First-principles data

Compound & Symmetry & Functional & Remark & E$_{form}$ [eV atom⁻¹] & measured \\
\hline
W3GeSi5 & Cm & PET-OMat-S (machine-learned potential) & - & -0.2 & - \\
silver indium selenide & No. 160 & DFT (LDA) & - & -0.3 & AgInSe2 (I-42d): formation enthalpy = -241.8 kJ/mol, or -0.6265 eV/atom \\
Al1 Au1 Sc1 & No. 216 & DFT-PBE & - & -0.6 & - \\
Eu2 Lu1 Rh2 Si3 & No. 63 & PBE+U & - & -0.7 & - \\
Ba1 Hf2 O6 Pb1 & No. 123 & r²SCAN+rVV10 & - & -3.3 & - \\
ordered LiCa$_2$Zn$_{0.5}$Cd$_{0.5}$ & No. 166 & DFT-PBEsol & - & -0.1 & - \\
zinc pyroarsenate & No. 12 & DFT-PBEsol & doubtful: it includes the strain energy of another functional's geometry & -1.3 & - \\
ordered Ge$_{0.8}$Sn$_{0.2}$ & No. 119 & PBEsol+SOC & doubtful: it includes the strain energy of another functional's geometry & 0.0 & - \\
C2 N5 Nb6 W1 & No. 156 & PW91 & doubtful: it includes the strain energy of another functional's geometry & -1.0 & - \\
Al1 Ba1 H1 Si1 & No. 156 & rVV10 & - & -0.5 & - \\
Ta2WCN2 & P3m1 & optB88-vdW & doubtful: it includes the strain energy of another functional's geometry & -1.1 & - \\
B5 Ga1 P6 & No. 8 & MACE-MPA-0 (machine-learned potential) & - & -0.3 & - \\
C3 Ge3 Pb1 Si5 & No. 156 & PET-MAD-S 1.6 (machine-learned potential) & - & 0.2 & - \\
osbornite (titanium nitride) & - & optB88-vdW & - & -2.0 & formation enthalpy = -80.5 kcal/mol, or -1.75 eV/atom (face-centred cubic) \\
cesium tetrachloroplatinate & No. 123 & PET-OMAD-S (machine-learned potential) & - & -1.4 & - \\
SnGe3Se4 & Cmmm & SevenNet-0 (machine-learned potential) & - & -0.3 & - \\
Gd1 Ge4 Ho1 Pt2 & No. 12 & PBE+U & - & -0.8 & - \\
Fe13 Pt3 & No. 123 & DFT-PBEsol & - & 0.0 & - \\
Hg1 Se2 Sn1 & No. 187 & rev-vdW-DF2 & doubtful: it includes the strain energy of another functional's geometry & -0.1 & - \\
cubic zirconia & No. 225 & DFT-PBEsol & - & -3.5 & ZrO2 (phase not stated): formation enthalpy = -1100 kJ/mol (298 K) \\
As2 Br2 Na3 Sb1 & No. 42 & DFT-PBEsol & - & -0.6 & - \\
Ta3Nb4N7 & C2/m & PET-OMAD-S (machine-learned potential) & - & -1.2 & - \\
Ge1 Hf1 O6 Si1 & No. 3 & MACE-MPA-0 (machine-learned potential) & - & -2.7 & - \\
Nb3 O8 Zr1 & No. 25 & DFT-PBE & doubtful: it includes the strain energy of another functional's geometry & -2.6 & - \\
Co1 Fe2 Mn1 Ni8 & No. 25 & PET-OMat-S (machine-learned potential) & - & -0.1 & - \\
Ag1 F6 K2 Pd1 & No. 225 & PET-MAD-S 1.6 (machine-learned potential) & - & -2.1 & - \\
Co1 Ni1 V6 & No. 200 & DFT (LDA) & - & -0.2 & - \\
Mn3SSe2 & C2/m & DFT-PBEsol & doubtful & -0.4 & - \\
Ni2 O1 Se1 & No. 166 & revPBE & - & -0.1 & - \\
ordered Ga$_{0.75}$Al$_{0.25}$Bi & No. 160 & DFT-PBEsol & - & 0.1 & - \\
ordered Ge$_{0.5}$Si$_{2.5}$N$_4$ & No. 6 & PET-MAD-S 1.6 (machine-learned potential) & - & -1.1 & - \\
ordered In$_{0.4}$Ga$_{0.6}$Sb$_{0.2}$As$_{0.8}$ & No. 160 & SevenNet-l3i5+D3(BJ) (machine-learned potential) & - & -0.2 & - \\